DFT results

When a (001)-oriented film of Mg$_{4}$Y$_{3}$Cu$_{2}$ (slab thickness of about 8 Å, surface indexed in the ordered cell) is calculated with PBEsol, the DOS near E$_{F}$ (about ±0.2 eV) is 0.811 states/eV per atom.

We ran TM on the CaRhBi (010) surface in Pnma (film 9.3 angstroms in thickness) and found that its DOS near E$_{F}$ (about ±0.2 eV) is 0.702 states/eV per atom.

When the Sr$_{5}$Ca$_{2}$ (001) surface in C2/c (film 5.3 angstroms in thickness) is calculated with r2SCAN, the DOS near E$_{F}$ (about ±0.2 eV) is 1.139 states/eV per atom.

We ran LDA on ZnSnBi$_{2}$ in I$\bar{4}$2d and found that its DOS near E$_{F}$ (about ±0.2 eV) is 0.093 states/eV per atom.